Computed values

| formula | case | theory | remark | result |
|---|---|---|---|---|
| amorphous Hf2Si2O5N2 | reaction Si-O + H2O → Si-OH + H-O of one molecule with one Si-O bond, at one 1.64 Å bond picked for a low transition state, with the attacked Si bonded to 3 O and 1 N, and the leaving O to 1 Si and 2 Hf at angles of 90° and 138° to the bond | r2SCAN+rVV10 | this method missed its lab check on reaction energies; a learned potential made the glass; other bonds change too; the search is unsure in glasses with a metal; the attacked bond doesn't fully break | energy change on reaction, starting from the free gas and the gas-free glass (negative when favoured) -0.51 eV |
| bare Ru(0001) slab | reaction Ru(tmm)(CO)3 → C7H5O3Ru* + H* (by C-H scission; Ru(tmm)(CO)3 = tricarbonyl(trimethylenemethane)ruthenium) at a full inhibitor layer of ethanethiol (bound by EtSH → C2H5S* + ½ H2; 6.3 per nm²), 1.57 nm² cell | rev-vdW-DF2//r2SCAN+rVV10 | not checked against measurements; the inhibitors move aside, over an unknown barrier | reaction energy from the separated reactants to the adsorbed products 2.15 eV |
| the reaction Ti(CH3)Cl2* → TiCl2* + CH3* on Al-terminated Al3Ti(110) | - | rev-vdW-DF2 | this method puts whole depositions too far uphill | reaction energy at infinite separation of the adsorbed species 0.28 eV |
| otherwise H-covered Si(001)-2×1 | reaction CH3* + H* → CH4(g) (recombinative desorption) at neighbouring atoms of two dimers in one row (Si-CH3 and Si-H), 2.36 nm² cell | ωB97M-V//r2SCAN+rVV10 | not checked against measurements; a state with two lone dangling bonds may have a lower, spin-polarized form | reaction energy ΔEr to the isolated products 2.48 eV; reaction energy with products still adsorbed 2.36 eV; product desorption energy 0.12 eV |
| BH2Cl(a) → BH2(a) + Cl(a) on the Mo(321) facet | - | rev-vdW-DF2 | not checked against measurements | reaction energy at infinite separation of the adsorbed species -1.55 eV |
| a-SiCN:H with 39 at.% H (modeled as Si36N22C28H54) | reaction Si-N + HBr → Si-Br + H-N of one molecule with one Si-N bond, at one 1.77 Å bond picked as typical, with the attacked Si bonded to 1 N and 3 C, and the leaving N to 3 Si at angles of 113° and 119° to the bond | r2SCAN on r2SCAN+rVV10 geometries | the same calculation in r2SCAN+rVV10 missed its lab check on reaction energies; the glass is a bond-switching model | energy change on reaction, starting from the free gas and the gas-free glass (negative when favoured) 1.05 eV |
| reaction Ir(CH2CHCHCH2)(Cp)* + O* → Ir(CH2CHCCH2)(Cp)* + OH* on Ir(211) | - | optB88-vdW//rev-vdW-DF2 | this method puts whole depositions too far uphill | reaction energy at infinite separation of the adsorbed species -0.97 eV |
| bare (001) surface of monoclinic HfO2 | etch step CCl4(g) → CCl3 (near the surface, with no covalent bond to it) + Cl (on 2 Hf), where the CCl3 is held as a cation (CCl4 breaking its C-Cl bond), 1.06 nm² cell | HSE06-D3(BJ)//r2SCAN+rVV10 | not checked against measurements; the product is barely a minimum; the surface is metastable, as it has a lower form | ΔE from the separated reactants to the product 0.09 eV |
| bare W(110) | reaction [C2H5O]* + MoCl5 → Cl* + [C2H5O]MoCl4 at a full inhibitor layer of ethanol (bound by EtOH → C2H5O* + ½ H2; 6.7 per nm²), 1.48 nm² cell | r2SCAN+rVV10 | not checked against measurements; other bonds change too; the separated products may be too high | E(separated products) − E(separated reactants) -0.49 eV |
| NH2/NH-terminated amorphous Si3N4 (4.3 NH2/nm², 4.3 NH/nm²) | reaction N-H* + Ru(cymene)(chd) → N-Ru(cymene)(chd·H)* (Ru(cymene)(chd) = (1,3-cyclohexadiene)(p-cymene)ruthenium) at a full inhibitor layer of acetylacetone (enol) (bound by Hacac + NH2* → C5H7O2* + NH3; 3.4 per nm²), less one molecule per cell,, 1.16 nm² cell | HSE06-D3(BJ)//r2SCAN+rVV10 | not checked against measurements; a spectator ligand has slipped on or left its metal; its edge-sharing tetrahedra may be unusually reactive; one patch of a glass that a learned potential made; other bonds change too; the slab has a lower form | reaction energy from the separated reactants to the adsorbed products 0.73 eV |
| scission of surface-bound CCCCC into surface-bound CCCC and a carbon adatom on the Si termination of NiSi2(111) | - | RPBE//rev-vdW-DF2 | not checked against measurements; the surface itself rearranges | reaction energy at infinite separation of the adsorbed species 1.16 eV |
| the reaction Rh(acac)(cod)* + O* → Rh(cyclo[CH2CH2CHCHCH2CHCHCH])(acac)* + OH* on Rh(211) | acac: acetylacetonate, cod: 1,5-cyclooctadiene | r2SCAN+rVV10//rev-vdW-DF2 | this method puts whole depositions too far uphill; the slab's lower magnetic state isn't used | reaction energy at infinite separation of the adsorbed species -1.58 eV |